Computed values

monoclinic K3Cd2SbO6 (C2/m, No. 12), self-trapped electron polaron | r2SCAN (remark: no self-trapped carrier was found) | trapping energy 0.00 eV
15R-ZnS, (11-20) facet, ZnS-terminated, with ZnS beneath | r2SCAN | surface energy 0.51 J/m²
RuIrO4 (I41md), (110) surface, ending in 2 O over RuIr | r2SCAN | work function 5.78 eV
monoclinic La6SbP2Se3 (C2/m, No. 12), (11-2) facet, La6SbP2Se3-terminated, with La6SbP2Se3 beneath | r2SCAN+rVV10 | work function 2.75 eV
kesterite Cu2ZnGeS4 (I-4), Li on Zn's site, in the growth that favours it most | r2SCAN with HSE06 band edges | formation energy with Fermi level at valence band top (charge 0) 0.92 eV | formation energy with Fermi level at valence band top (charge -1) 1.00 eV
Tb3CuSiSe7 (P63), Cu vacancy | HSE06 (remark: further charges may be stable; 4f levels left out) | transition level above valence band (+1/0) 0.07 eV | transition level below conduction band (+1/0) 2.29 eV | transition level above valence band (0/-1) 0.21 eV | transition level below conduction band (0/-1) 2.15 eV
hexagonal InZr4N3 (P63/mmc, No. 194) | r2SCAN | energy of formation -1.59 eV per atom
η-carbide Nb3Cr3C, (100) facet, Nb-terminated, with 2 Cr beneath | r2SCAN | work function 3.96 eV
Li2HPO3·H2O (P21/c), Ca on Li's site, site 4e at 0.19 0.68 0.61 | r2SCAN+rVV10 with HSE06 band edges | transition level above valence band (+1/-1) 5.51 eV | transition level below conduction band (+1/-1) 2.40 eV
hexagonal Cs2Ni3S4 (P63/mmc, No. 194), substitutional P on the S site, site multiplicity 4, Wyckoff letter e, coordinates 0 0 0.15 | r2SCAN+rVV10 with HSE06 band edges | zero phonon line (hole capture at charge -1) 1.38 eV | relaxation energy (hole capture at charge -1) 0.25 eV | mean phonon energy (hole capture at charge -1) 15 meV | lower bound on the Huang Rhys factor (hole capture at charge -1) 16.6 | classical barrier to nonradiative capture (hole capture at charge -1) 1.31 eV | emission peak if radiative (hole capture at charge -1) 1.13 eV
monoclinic ZnBeSe2 (Cm, No. 8), (11-3) facet, ZnBeSe-terminated, with Se beneath, from the bulk band edges | HSE06 | electron affinity 2.67 eV
θ-Al2O3, diffusion of the Ga_Al-V_Al complex, triply negative | CCSD(T) embedded in RPA+ (remark: r2SCAN's value in the smaller cell, where this and the later corrections are taken, differs from the larger cell's by 0.20 eV; this method missed its lab check) | migration barrier (along [0 1 0]) 2.65 eV